Simulation summary

1. monoclinic As2La6Sb3Te in No. 12, neutral missing La atom (next to 3 As and 3 Sb), 36-atom host supercell: r2SCAN density of states within about 0.4 eV of the Fermi level 0.197 states/eV per atom
2. hexagonal molybdenum mononitride (MoN) in No. 194: TM density of states within about 0.4 eV of the Fermi level 0.416 states/eV per atom
3. rhombohedral MoN2Zr in No. 148: HSE06 density of states within about 0.4 eV of the Fermi level 0.217 states/eV per atom
4. HfZrInAl in P4mm, neutral In-on-Al antisite, 32-atom cell: r2SCAN density of states within about 0.4 eV of the Fermi level 0.615 states/eV per atom
5. CsCl-type ruthenium monoaluminide, substitutional As impurity at the Ru site, 3.7% As-doped: r2SCAN density of states within about 0.4 eV of the Fermi level 0.683 states/eV per atom
6. ScNi2Si in P63/mmc, neutral Si interstitial, 32-atom cell: HSE06 density of states within about 0.4 eV of the Fermi level 0.322 states/eV per atom
7. hexagonal scandium monosulphide (ScS) in No. 194, (11-20) surface, film thickness 9.0 Å: HSE06 density of states within about 0.4 eV of the Fermi level 0.453 states/eV per atom
8. orthorhombic Ag4BiSb3Sr2 in No. 21, substitutional Ga impurity at the Sb site (4-fold site), 1 of 9 replaced: PBEsol density of states within about 0.4 eV of the Fermi level 0.274 states/eV per atom
9. tetragonal Hf3Te2 in No. 139, substitutional Ta impurity at the Hf site (13-fold site), 1 of 15 replaced: r2SCAN+rVV10 density of states within about 0.4 eV of the Fermi level 0.486 states/eV per atom
10. SrCaRhAgN in Pmmm: LDA density of states within about 0.4 eV of the Fermi level 0.367 states/eV per atom, shear modulus (Hill average) 44.52 GPa, Young's modulus (Hill average) 114.7 GPa, energy of mixing from Ca2RhAgN and Sr2RhAgN in the P4/mmm structure 16.79 meV/atom, Poisson's ratio (Hill average) 0.288, longitudinal speed of sound in a polycrystal 4.966 km/s
11. monoclinic Fe2Ge3La2Si in No. 6: HSE06 density of states within about 0.4 eV of the Fermi level 0.358 states/eV per atom
12. monoclinic CoGe4Ni7 in No. 6, substitutional Ag impurity at the Ni site (site 2 of 7), 1 of 14 replaced: BEEF-vdW density of states within about 0.4 eV of the Fermi level 0.512 states/eV per atom
13. cubic Al16Ir7Ti6 in No. 225, substitutional Ga impurity at the Al site (13-fold site), 1 of 16 replaced: LDA (remark: doubtful) density of states within about 0.4 eV of the Fermi level 0.530 states/eV per atom
14. 2H-NbSe2 in P63/mmc: TM density of states within about 0.4 eV of the Fermi level 0.723 states/eV per atom
15. Mg2Sc3Ni3 in P63/mcm: LDA density of states within about 0.4 eV of the Fermi level 0.810 states/eV per atom
16. TaW3SSe7 in Cm: rVV10 (remark: doubtful: a reported test of magnetic order or of stability may not show what is said of it) density of states within about 0.4 eV of the Fermi level 0.311 states/eV per atom